Simulation summary

Formula; System; Functional; Remark; Result
amorphous oxide of In and Ga in the atomic ratio 1:2; "In atom (with a share of the trapped electrons; neighbours O at 2.13, 2.16, 2.16 and 2.17 Å; nearest metal In at 3.06 Å; 2.77 Å from the defect) at interstitial H (charge -1; as a hydroxyl; nearest metals Ga at 2.4 Å, In at 2.8 Å, Ga at 2.9 Å, Ga at 3.1 Å and Ga at 3.4 Å)"; HSE06 ΔSCF on r²SCAN geometries; "not checked against measurements; a learned potential made the glass; metals trap two of the electrons, and in HSE06 such forms are almost never as stable as charge +1; without the cell's charged background, about 0.2 eV higher per unit of positive charge"; XPS chemical shift ΔE_b of the In 3d level relative to its mean in the defect-free film -0.06 eV
non-crystalline Al2O3 layer over a non-crystalline InGaZnO4 underlayer; "In atom (bonded to 1 N at 2.12 Å and 5 O at 2.17 to 2.45 Å; bonded to the added N; 1.0 Å into the amorphous InGaZnO4 from the interface) at an O vacancy with added N (charge -1; 0.1 Å into the amorphous InGaZnO4 from the interface) in a stack"; r²SCAN ΔSCF on HSE06 geometries; "atoms' shifts narrowly missed their lab check; one small model of the interface; includes a wider rearrangement of the stack"; ΔBE(In 3d) vs. the interior mean of defect-free amorphous InGaZnO4 -0.60 eV
amorphous oxide of In and Ga in the atomic ratio 3:1; "In atom (neighbours O at 2.09, 2.14, 2.20, 2.28 and 2.51 Å; H at 1.86 Å; nearest metal In at 3.06 Å; 1.86 Å from the defect) at an O vacancy holding one H (charge +1; as H on metal; the missing O was bonded to 3 In and 1 Ga; nearest metals In at 2.0 Å, In at 2.4 Å, Ga at 2.5 Å, In at 2.6 Å and In at 2.8 Å)"; r²SCAN ΔSCF; "not checked against measurements; a learned potential made the glass; includes a lasting rearrangement of the glass; without the cell's charged background, about 0.2 eV higher per unit of positive charge"; XPS chemical shift ΔE_b of the In 3d level relative to its mean in the defect-free film 0.01 eV
amorphous oxide of In and Ga in the atomic ratio 1:1; "In atom (with a share of the trapped electrons; neighbours O at 2.11, 2.19 and 2.24 Å; nearest metal Ga at 2.62 Å; 1.77 Å from the defect) at an O vacancy holding one H (charge -1; as H on metal; the missing O was bonded to 2 In and 1 Ga; nearest metals Ga at 1.5 Å, In at 1.8 Å, In at 2.3 Å, Ga at 3.0 Å and Ga at 3.3 Å)"; HSE06 ΔSCF on r²SCAN geometries; "not checked against measurements; a learned potential made the glass; it may ionize in a larger cell; metals trap two of the electrons, and in HSE06 such forms are almost never as stable as charge +1; without the cell's charged background, about 0.2 eV higher per unit of positive charge"; XPS chemical shift ΔE_b of the In 3d level relative to its mean in the defect-free film -0.38 eV
non-crystalline SiO2 layer over a non-crystalline InGaZnO4 underlayer; "In atom (bonded to 5 O at 2.01 to 2.15 Å; 3.8 Å from the defect's centre; 4.8 Å into the amorphous InGaZnO4 from the interface) at interstitial O (charge 0; 3.2 Å into the amorphous InGaZnO4 from the interface) in a stack"; PBEsol ΔSCF on HSE06 geometries; "atoms' shifts narrowly missed their lab check; one small model of the interface; includes a wider rearrangement of the stack"; "defect-induced shift in the In 3d binding energy of the same atom -0.02 eV; initial-state part of the defect-induced In 3d BE shift (same atom, with vs. without the defect) -0.03 eV; contribution of final-state screening to the indium 3d XPS shift compared with the same atom without the defect 0.01 eV"
amorphous InGaZnO_x (In/Ga/Zn molar ratio 10/1/1); "In atom (neighbours O at 2.02, 2.11, 2.12, 2.17 and 2.18 Å; nearest metal Zn at 2.92 Å), pristine structure from quench run 5"; LAK ΔSCF on r²SCAN geometries; "not checked against measurements; a learned potential made the glass"; XPS chemical shift ΔE_b of the In 3d level relative to its mean in the defect-free film -0.05 eV
amorphous oxide of In and Zn in the atomic ratio 1:2; "In atom (neighbours O at 2.08, 2.09, 2.10, 2.14 and 2.28 Å; nearest metal Zn at 3.05 Å), pristine structure from quench run 6"; HSE06 ΔSCF on r²SCAN geometries; "not checked against measurements; a learned potential made the glass"; XPS chemical shift ΔE_b of the In 3d level relative to its mean in the defect-free film 0.09 eV
amorphous In-Zn oxide (In:Zn = 5:1); "In atom (neighbours O at 2.08, 2.13, 2.17 and 2.20 Å; H at 1.86 Å; nearest metal In at 3.15 Å; 1.86 Å from the defect) at an O vacancy holding one H (charge +1; as H on metal; the missing O was bonded to 3 In; nearest metals In at 2.0 Å, In at 2.0 Å, In at 2.2 Å, Zn at 3.3 Å and In at 3.6 Å)"; LAK ΔSCF on r²SCAN geometries; "not checked against measurements; a learned potential made the glass; without the cell's charged background, about 0.2 eV higher per unit of positive charge"; XPS chemical shift ΔE_b of the In 3d level relative to its mean in the defect-free film 0.43 eV
amorphous InGaZnO_x (In/Ga/Zn molar ratio 2/1/3); "In atom (neighbours O at 2.15, 2.17, 2.23, 2.24 and 2.26 Å; H at 1.74 Å; nearest metal Zn at 3.00 Å; 1.74 Å from the defect) at an O vacancy holding one H (charge -1; as H on metal; the missing O was bonded to 1 In, 1 Ga and 1 Zn; nearest metals Zn at 1.7 Å, Ga at 1.7 Å, In at 2.3 Å, In at 2.8 Å and Zn at 3.2 Å)"; LAK ΔSCF on r²SCAN geometries; "not checked against measurements; a learned potential made the glass; it may ionize in a larger cell; metals trap two of the electrons, and in HSE06 such forms are almost never as stable as charge +1; without the cell's charged background, about 0.2 eV higher per unit of positive charge"; XPS chemical shift ΔE_b of the In 3d level relative to its mean in the defect-free film -0.93 eV
amorphous InGaZnO_x (In/Ga/Zn molar ratio 1/2/1); "In atom (with a share of the trapped electrons; neighbours O at 2.13, 2.16, 2.16 and 2.58 Å; nearest metal Zn at 2.59 Å; 2.55 Å from the defect) at an O vacancy holding one H (charge -1; as H on metal; the missing O was bonded to 1 In, 1 Ga and 1 Zn; nearest metals Ga at 1.8 Å, Zn at 2.1 Å, In at 2.6 Å, Zn at 3.0 Å and Ga at 3.2 Å)"; HSE06 ΔSCF on r²SCAN geometries; "not checked against measurements; a learned potential made the glass; it may ionize in a larger cell; metals trap two of the electrons, and in HSE06 such forms are almost never as stable as charge +1; without the cell's charged background, about 0.2 eV higher per unit of positive charge"; XPS chemical shift ΔE_b of the In 3d level relative to its mean in the defect-free film -0.86 eV
amorphous InGaZnO_x (In/Ga/Zn molar ratio 5/1/6); "In atom (neighbours O at 2.05, 2.11, 2.12, 2.22 and 2.26 Å; nearest metal Zn at 3.01 Å; 2.66 Å from the defect) at interstitial H (charge +1; as a hydroxyl; nearest metals Ga at 2.6 Å, In at 2.7 Å, In at 2.8 Å, In at 2.9 Å and Zn at 3.3 Å)"; LAK ΔSCF on r²SCAN geometries; "not checked against measurements; a learned potential made the glass; without the cell's charged background, about 0.2 eV higher per unit of positive charge"; XPS chemical shift ΔE_b of the In 3d level relative to its mean in the defect-free film 0.54 eV
amorphous oxide of In and Zn in the atomic ratio 2:1; "In atom (neighbours O at 2.18, 2.19, 2.20, 2.20 and 2.23 Å; H at 1.92 Å; nearest metal In at 3.03 Å; 1.92 Å from the defect) at an O vacancy holding one H (charge -1; as H on metal; the missing O was bonded to 3 In; nearest metals In at 1.7 Å, In at 1.9 Å, In at 2.2 Å, In at 3.3 Å and In at 3.7 Å)"; HSE06 ΔSCF on r²SCAN geometries; "not checked against measurements; a learned potential made the glass; it may ionize in a larger cell; metals trap two of the electrons, and in HSE06 such forms are almost never as stable as charge +1; without the cell's charged background, about 0.2 eV higher per unit of positive charge"; XPS chemical shift ΔE_b of the In 3d level relative to its mean in the defect-free film 0.38 eV
amorphous In2O3; "In atom (neighbours O at 2.06, 2.12, 2.19, 2.20 and 2.20 Å; nearest metal In at 3.24 Å), pristine structure from quench run 6"; HSE06 ΔSCF on r²SCAN geometries; "not checked against measurements; a learned potential made the glass"; XPS chemical shift ΔE_b of the In 3d level relative to its mean in the defect-free film 0.19 eV
amorphous oxide of In and Ga in the atomic ratio 2:1; "In atom (with a share of the trapped electrons; neighbours O at 2.14, 2.20, 2.20 and 2.25 Å; nearest metal In at 3.13 Å; 1.84 Å from the defect) at an O vacancy (charge 0; the missing O was bonded to 4 In; nearest metals In at 1.8 Å, In at 1.9 Å, In at 2.4 Å, In at 2.5 Å and Ga at 3.5 Å)"; LAK ΔSCF on r²SCAN geometries; "not checked against measurements; a learned potential made the glass"; XPS chemical shift ΔE_b of the In 3d level relative to its mean in the defect-free film -0.47 eV
amorphous oxide of In and Zn in the atomic ratio 1:1; "In atom (with a share of the trapped electrons; neighbours O at 2.08, 2.11 and 2.28 Å; nearest metal In at 2.82 Å; 3.17 Å from the defect) at interstitial H (charge -1; as a hydroxyl; nearest metals In at 2.6 Å, In at 2.7 Å, In at 3.2 Å, In at 3.2 Å and In at 3.4 Å)"; r²SCAN ΔSCF; "not checked against measurements; a learned potential made the glass; it may ionize in a larger cell; metals trap two of the electrons, and in HSE06 such forms are almost never as stable as charge +1; without the cell's charged background, about 0.2 eV higher per unit of positive charge"; XPS chemical shift ΔE_b of the In 3d level relative to its mean in the defect-free film -0.31 eV